Computed values

## a-LaAlO3, one N2 molecule, at one cell's bottleneck, centred 1.44 Å from the nearest atom of the undisturbed glass, closest contact N to O 2.56 Å, at the transition state
r2SCAN+rVV10 results
remark: a learned potential made the glass; bonds of the glass change; what the saddle joins is unconfirmed; the barrier is only a lower bound for its path; a lower path may be missing; the top is approximate, as no saddle converged
total Bader charge of the molecule: -0.16 e
intramolecular bond distance: 1.121 Å
maximum displacement d_max of any glass atom: 1.74 Å
glass strain energy: 2.31 eV
residual network strain energy once the penetrant is removed: 0.80 eV

## a-CaMgSi2O6, one N2 molecule, at one cell's bottleneck, in a ring of 2 Ca, 1 Mg, 3 Si and 6 O atoms, centred 1.46 Å from the nearest atom of the undisturbed glass, closest contact N to O 2.38 Å, at the transition state
r2SCAN+rVV10 results
remark: a learned potential made the glass; bonds of the glass change; a lower path may be missing
total Bader charge of the molecule: -0.09 e
intramolecular bond distance: 1.115 Å
maximum displacement d_max of any glass atom: 1.37 Å
glass strain energy: 1.97 eV

## a-La2Si2O7, one H2 molecule, at one cell's lowest site, centred 2.39 Å from the nearest atom of the undisturbed glass, closest contact H to O 2.21 Å, at rest
r2SCAN+rVV10 results
remark: a learned potential made the glass
total Bader charge of the molecule: -0.02 e
intramolecular bond distance: 0.748 Å
maximum displacement d_max of any glass atom: 0.26 Å
glass strain energy: 0.06 eV

## a-GeS2, one N2 molecule, at one cell's bottleneck, centred 2.39 Å from the nearest atom of the undisturbed glass, closest contact N to S 2.88 Å, at the transition state
r2SCAN+rVV10 results
remark: a learned potential made the glass; the top is approximate, as no saddle converged
total Bader charge of the molecule: -0.05 e
intramolecular bond distance: 1.113 Å
maximum displacement d_max of any glass atom: 0.68 Å
glass strain energy: 0.37 eV